As4 Sc8 Se3 in No. 12 was studied in DFT (r2SCAN), where its mean atomic volume equals 21.3 Å3/atom.
Within DFT (r2SCAN), O4 Rh1 Ru1 in No. 14 is found to have a ΔH_f of -1.10 eV per atom.
Within r2SCAN+rVV10, Ag1 S8 Ta4 in No. 6 is found to have an elastic constant C11 of 206 GPa, an elastic constant C12 of 59.5 GPa, an elastic constant C13 of 15.8 GPa, an elastic constant C22 of 202 GPa, an elastic constant C23 of 16.7 GPa and an elastic constant C33 of 70.8 GPa.
Br5 Cs2 Rb3 in No. 12 was studied in r2SCAN+rVV10, where its electron effective mass for density of states calculations equals 0.41 mₑ, its effective density of states in the conduction band at room temperature equals 6.6e+18 cm⁻³, its energy separation to the next conduction band equals 1.11 eV, its effective hole mass equals 4.5 mₑ, its hole DOS effective mass equals 5.1 mₑ and its N_V (300 K) equals 2.9e+20 cm⁻³.
Within DFT (r2SCAN), chalcopyrite magnesium germanium diarsenide is found to have a Ge NQCC (absolute value) of 2.92 MHz, a frequency of the uppermost Ge NQR line of 0.486 MHz, a V_zz at the As nucleus of -22.5 ×10²¹ V/m², an asymmetry parameter η of the As EFG tensor of 0.74, an As NQCC (absolute value) of 169 MHz and a frequency of the uppermost As NQR line of 92.0 MHz.
Ca2 Co1 N1 Pd1 in No. 123 was studied in DFT (r2SCAN), where its plasmonic quality factor −ε_1/ε_2 at 633 nm equals 0.09, its absorptance averaged over the solar spectrum in the opaque limit equals 50 %, its T_vis of a 10 nm film equals 34 %, its hyperbolic bandwidth equals 0.00 eV and its ⟨ε_2^inter⟩ (800–2500 nm) equals 29.
Within r2SCAN+U+rVV10, Be1 Cl6 K2 Mn1 in No. 155 is found to have an E above hull of 142 meV atom⁻¹ and a density of 1.92 g/cm^3.
Within DFT (r2SCAN), TiIrAl in P-62m is found to have a d_NN(Ir–Al) of 2.54 Å and a d_NN(Ti–Ir) of 2.70 Å.
C7H8ClNO6 in No. 2 was studied in r2SCAN + SOC, where its spin splitting ΔE_VB equals 0.00 meV, its valence-band spin-splitting coefficient α equals 0.00 eV Å, its conduction-band spin splitting equals 0.00 meV and its spin-splitting parameter α of the conduction band equals 0.00 eV Å.
Li3 N3 Sr1 Tc1 in No. 148 was studied in r2SCAN + SOC, where its spin splitting ΔE_VB equals 0.00 meV, its valence-band spin-splitting coefficient α equals 0.00 eV Å, its conduction-band spin splitting equals 0.00 meV and its spin-splitting parameter α of the conduction band equals 0.00 eV Å.
BaAgIrF6 in P312 was studied in DFT (r2SCAN), where its 4d-projected electron count per Ag site in the occupied bands equals 10, its occupied Ag 4d band centre relative to the VBM equals -1.67 eV, its 5p-projected electron count per Ba site in the occupied bands equals 5.9, its occupied Ba 5p band centre relative to the VBM equals -12.08 eV, its 5d-projected electron count per Ir site in the occupied bands equals 6.9 and its occupied Ir 5d band centre relative to the VBM equals -1.74 eV.
Within r2SCAN+rVV10, δ-ammonium bromide is found to have a V_zz at the N nucleus of 0.00 ×10²¹ V/m², a V_zz at the H nucleus of 2.85 ×10²¹ V/m², an asymmetry parameter η of the H EFG tensor of 0.00, a H NQCC (absolute value) of 0.197 MHz, a frequency of the uppermost H NQR line of 0.147 MHz and a V_zz at the Br nucleus of 0.00 ×10²¹ V/m².
Cu2Sb in C2/m was studied in r2SCAN+rVV10, where its reflectance (λ = 450 nm) equals 60 %, its reflectance (λ = 550 nm) equals 64 %, its reflectance (λ = 633 nm) equals 68 % and its reflectance (λ = 650 nm) equals 68 %.
La3 Ru2 in No. 167 was studied in DFT (r2SCAN), where its maximum ρλ over the transport axes equals 36.5 ×10⁻¹⁶ Ω m².
Ba1 Ni3 O14 P4 in No. 14 was studied in r2SCAN+U shifted to the HSE06 gap, where its E_onset (direct absorption, α = 1/μm) equals 5.63 eV, its computed absorption onset relative to the band gap equals 0.25 eV, its E_onset (direct absorption, α = 10/μm) equals 6.41 eV, its direct optical absorption coefficient α at λ = 589 nm equals 0.00 per μm and its photovoltaic efficiency limit of a 0.5 μm film from direct optical transitions equals 0.0 %.
Within DFT (r2SCAN), Al1 Au1 Zr1 in No. 62 is found to have an average Bader volume of Zr of 15.3 Å³, an average Bader volume of Au of 31.2 Å³ and an average Bader volume of Al of 8.9 Å³.
Ba4 Co4 La2 O15 Sr2 in No. 9 was studied in r2SCAN+U, where its hole effective mass along a direction 9° from [10−1] equals 14 mₑ, its hole effective mass along b equals 22 mₑ and its m* of holes at 22° from the normal to (001) equals 29 mₑ.
Within r2SCAN+U, Mg4Mo2O9 in C2/c is found to have a Pugh's ductility index (B/G) of 2.15, a longitudinal wave velocity of 7.48 km/s, a transverse wave speed c_T of 4.01 km/s, an average sound velocity of 4.48 km/s, a T_D of 606 K and a κ_L,min of 1.8 W/(m·K).
Within DFT (r2SCAN), Cu1 Ge4 Pt3 Sr2 in No. 115 is found to have an interband imaginary permittivity ε″ at 0.5 eV of 56, an interband imaginary permittivity ε″ at 0.75 eV of 50, an interband imaginary permittivity ε″ at 1 eV of 36, an interband imaginary permittivity ε″ at 1.25 eV of 21, an interband imaginary permittivity ε″ at 1.5 eV of 18 and an interband imaginary permittivity ε″ at 2 eV of 13.
Within DFT (r2SCAN), Au3 Ca3 Zn8 in No. 71 is found to have a Ca 3d partial density of states at the Fermi level per eV per Ca atom of 0.57, an Au 5d partial density of states at the Fermi level per eV per Au atom of 0.056 and a Zn 3d partial density of states at the Fermi level per eV per Zn atom of 0.007.
Mg1 Pd1 Sn3 in No. 12 was studied in DFT (r2SCAN), where its mean Bader charge on magnesium atoms equals 1.52 e, its mean Bader charge on palladium atoms equals -1.35 e and its mean Bader charge on tin atoms equals -0.05 e.
Within DFT (r2SCAN), Al1 Au4 Ba2 In2 in No. 139 is found to have an electronic DOS at the Fermi energy of 0.42 per eV per atom.
Cr1 H1 Li1 O5 P1 in No. 2 was studied in r2SCAN+U, where its net magnetization equals 0.41 T.
Br2 I1 Li6 N1 in No. 12 was studied in DFT (r2SCAN), where its mean atomic volume equals 19.9 Å3/atom.
C9H4OF4 in No. 1 was studied in r2SCAN+rVV10, where its m_e* at 5° from [111] equals 1.8 mₑ, its m_e* at 12° from [1−10] equals 6.2 mₑ and its m_e* at 18° from [11−1] equals 13 mₑ.
Ag1 Co4 Hf1 in No. 216 was studied in DFT (r2SCAN), where its net spin moment equals 0.99 μB per atom.
Within DFT (r2SCAN), Cu2 Sn2 Y1 in No. 11 is found to have a volume-normalised absorption cross-section of a small spherical particle in water over 400–700 nm of 15 μm²/μm³ and a volume-normalised absorption cross-section of a small spherical particle in water over 700–1350 nm of 6.1 μm²/μm³.
Within DFT (r2SCAN), BiMg2IrO8 in Cmmm is found to have an electronic DOS at the Fermi energy of 0.15 per eV per atom.
Within r2SCAN+rVV10, Cl6 Cs1 Na1 Te1 in No. 149 is found to have a m_h (∥ ab) of 32 mₑ and a m_h* along c of 10 mₑ.
Fe1 O4 Sn1 Zn1 in No. 91 was studied in hybrid DFT (HSE06), where its computed band gap equals 1.35 eV.
Al3 Sc2 in No. 43 was studied in DFT (r2SCAN), where its hyperbolic bandwidth equals 0.00 eV and its ⟨ε_2^inter⟩ (800–2500 nm) equals 40.
Er1 Tl3 in No. 221 was studied in DFT (r2SCAN) (remark: metallic, and in good metals electrons carry most of the heat), where its Pugh's ductility index (B/G) equals 3.42, its longitudinal wave velocity equals 2.50 km/s, its transverse wave speed c_T equals 1.15 km/s, its average sound velocity equals 1.29 km/s, its T_D equals 130 K and its κ_L,min equals 0.30 W/(m·K).